Simulation summary

We ran HSE06 on ScInS2 (P63/mmc) and found that its lowest optical phonon at the zone centre (negative if imaginary) is 31.33 cm⁻¹.
We ran r2SCAN on Cd3 Mn1 O4 (Pmmm) and found that its formation energy is -1.4 eV/atom.
We ran r2SCAN on Ag1 Pd3 Ta2 (P4mm) and found that its density of states within about 0.2 eV of the Fermi level is 0.533 states/eV per atom, its Drude plasma energy (mean over directions) is 3.091 eV, its Drude plasma energy (in the basal plane) is 3.372 eV, its Drude plasma energy (along c) is 2.432 eV, its resistivity times mean free path, ρλ (mean over directions) is 21.16 10⁻¹⁶ Ω m² and its resistivity times mean free path, ρλ (in the basal plane) is 17.09 10⁻¹⁶ Ω m².
We ran r2SCAN on cubic BAs (F-43m) (at 3 GPa) and found that its mean electronic relative permittivity is 9.245, its long-wavelength refractive index (mean over directions) is 3.041 and its birefringence (extraordinary less ordinary index) is 0.000. In the lab, BAs (zincblende, F-43m) at ambient pressure shows a refractive index of 3.04 (at 908 nm).
We ran PBEsol+SOC on WVS3Te (P3m1) and found that its computed band gap is 0.0 eV.
We ran ωB97X on Br5 I1 Li2 Te1 (Cm) (-2% uniaxial strain along [100]) and found that its computed band gap is 6.7 eV.
We ran r2SCAN on Co2 Fe1 (C2/c) (+2.4% uniaxial strain along [010]) and found that its net magnetic moment is 2.1 μB/atom.
We ran HSE06 on F2 H1 Na3 (Immm) (-0.8% uniaxial strain along [001]) and found that its computed band gap is 5.9 eV.
We ran HISS on Ag2 F3 Rb1 (Immm) and found that its computed smallest direct gap is 4.168 eV.
We ran r²SCAN+SOC on As3 P1 Sc4 (Cmmm) and found that its density of states within about 0.2 eV of the Fermi level is 0.105 states/eV per atom.
We ran PBEsol on scheelite-type SrMoO4 (I41/a) (+1.5% biaxial strain in the (100) plane) and found that its static dielectric constant is 10. As measured, unstrained SrMoO4 (I41/a) has a static permittivity of 9.49 (ceramic, microwave frequency).
When Ba1 Ca1 Si4 (I-4m2) is calculated with HSE06 (remark: doubtful: it includes the strain energy of another functional's geometry), the formation energy is -0.3 eV/atom.